First-principles data

* wurtzite AlN, beryllium–hydrogen defect pair (Be_Al–H_i), charge -1, spin 1/2, about Cs symmetry, nucleus: Al with 4 N at 1.87 to 1.91 Å, 3.86 Å from the atom with the most spin, mean of 2 alike: r2SCAN on HSE06 geometries (remark: this charge is never the stable one) ²⁷Al nuclear quadrupole coupling constant (NQCC) -3.20 MHz, local spin population from Voronoi analysis 0.018 electrons
* alpha-Al2O3, technetium atom occupying an aluminum lattice site, charge +2, spin 1, about C1 symmetry, nucleus: Al with 6 O at 1.81 to 2.04 Å, 2.89 Å from the atom with the most spin: HSE06 ²⁷Al nuclear quadrupole coupling constant (NQCC) -3.39 MHz, ηQ 0.10, local spin population from Voronoi analysis 0.004 electrons, spin-up minus spin-down s occupation in the atom's PAW sphere 0.002 electrons, PAW-sphere p spin population of the atom 0.001 electrons